- CdHg4S3Te2 (Cm): SevenNet-l3i5 (machine-learned potential) Hill-averaged shear modulus G_H 12.22 GPa, polycrystalline Young's modulus (Hill) 33.34 GPa, max. Γ phonon freq. (computed cell) 257.7 cm-1, polycrystalline Poisson's ratio ν (Hill average) 0.365, longitudinal acoustic velocity (polycrystalline average) 2.885 km/s, transverse wave speed c_T in a polycrystalline solid 1.331 km/s
- SrSn4Se2S3 (Immm): HSE06 hybrid DFT theoretical band gap E_g 0.46 eV
- Sc2ZrTiCu8 (I4/mmm): HSEsol mean atomic volume 14.4 Å^3/atom
- Cd2InSbO6 (R3): PET-OMat-S (machine-learned potential) (remark: without LO-TO splitting) top zone-centre optical mode 653 cm-1
- ZnInGaSe2STe (P1): WC hole effective mass (harmonic mean over directions) 0.255 mₑ, E_mix (ref. ZnInGaSe3Te and ZnInGaS3Te, both P1) 1.283 meV atom⁻¹
- ScNiSi (P-62m), constrained to the ScNiAl lattice: HSE12s density of electronic states g(E) within roughly 0.2 eV on either side of the Fermi level 0.291 states/eV per atom
- Sr2Cd3O5 (Immm), constrained to the Sr2Zn3O5 lattice: r2SCAN meta-GGA (remark: without LO-TO splitting) top zone-centre optical mode 806 cm-1
- AgMgCuS2 (Pccm), at 1.5 GPa: PET-OMAD-S (machine-learned potential) (remark: without LO-TO splitting) top zone-centre optical mode 389 cm-1